Calculated properties

Calculations on ZrMo3N4 (space group P2/m, No. 10) with r2SCAN meta-GGA yield a ρ of 8.572 g/cm^3, an average distance from each atom to its closest neighbor of 2.186 Å, an a of 5.009 Å, a unit-cell edge length b of 2.928 Å, a cell length c of 5.748 Å and a β angle of the conventional unit cell of 90.16 deg. With DFT (PBEsol), we obtain for WMoS6 (space group P4/mmm) a ρ of 3.937 g/cm^3, an average distance from each atom to its closest neighbor of 2.315 Å, an a of 4.634 Å, a cell length c of 9.274 Å and an average S-site bond length (2 nearest neighbors) of 2.317 Å.